Computed values

compound  symmetry  system  theory  remark  result  measured
Sr$_4$Se$_3$Te  I4/mmm, #139  -  r2SCAN  -  enthalpy of formation -2.27 eV per atom  -
Ca3Se2Te  P-3m1  -  PBEsol  -  long-wavelength refractive index n$_∞$ averaged over polarisation directions 2.507; birefringence Δn (n$_e$ − n$_o$) -0.018  -
TaPt  Pmma, #51  uniaxial strain ε = -1% along [001]  PBEsol  -  lowest Γ-point phonon frequency excluding acoustic modes (imaginary reported as negative) 68.43 cm^-1  -
V$_3$Cr  Fm-3m, #225  -  PET-OMAD-S (machine-learned potential)  -  volume per atom 12.4 Å^3/atom  -
V$_6$WSn  Pm-3, #200  -  PET-OMat-S (machine-learned potential)  -  aggregate compressional wave velocity V$_P$ 5.496 km s⁻¹; transverse sound velocity v$_t$ of the polycrystalline aggregate 2.640 km s⁻¹; Debye temperature Θ$_D$ from the average sound velocity 360.4 K  -
IrPdCuGa  F-43m, #216  -  rev-vdW-DF2  -  enthalpy of formation -0.27 eV per atom  -
BeO  Pm-3n, #223  -  PBE0  -  theoretical minimum direct band gap 7.818 eV  BeO (P63mc): band gap 10.6 eV
Ca3SeC3  P-6m2  -  WC  -  lowest Γ-point phonon frequency excluding acoustic modes (imaginary reported as negative) 76.59 cm^-1  -
Ca$_2$MgTe$_3$  Cc, #9  -  PBEsol  without LO-TO splitting  highest-frequency Γ mode without LO–TO splitting 242 cm^-1  -
Hf$_2$Zr$_2$CN$_3$  Pmmm, #47  -  PET-MAD-S 1.6 (machine-learned potential)  without LO-TO splitting  highest-frequency Γ mode without LO–TO splitting 568 cm^-1  -
LiS$_8$  P-1, #2  at a pressure of 6 GPa  rVV10  -  theoretical VBM–CBM gap 0.00 eV  -
LaY$_2$O$_4$I  P4/mmm, #123  in the unit cell of LaSb$_2$O$_4$I  LDA  -  theoretical minimum direct band gap 1.736 eV  -